Simulation summary

| Formula | Space group | Theory | Density of electronic states at εF [per eV per atom] |
|---|---|---|---|
| Zr₃Cu | P4/mmm | r2SCAN | 0.69 |
| MgHf₂N₃ | Pnma | r2SCAN | 0.15 |
| Li₄Sc₃US₈ | R3̄m | r2SCAN | 0.10 |
| La₂Y₃Si₄ | P2₁/c | r2SCAN | 0.67 |
| Zr₆Ga₂C | P2₁/c | r2SCAN | 0.79 |
| SrRu₂IrGa₄ | R3̄m | r2SCAN | 0.48 |
| CeUSbN₂ | I4mm | r2SCAN | 0.055 |
| PtTe₂ | Pnma | r²SCAN+rVV10 | 0.37 |
| MgTiSn4 | I4/mcm | r2SCAN | 0.61 |
| Pt3Sn2Ge2 | C2/m | r2SCAN | 0.33 |
| Ba₂MgAlSi₂ | Ibam | r2SCAN | 0.60 |
| W3Mn8Al | P3m1 | r2SCAN | 0.77 |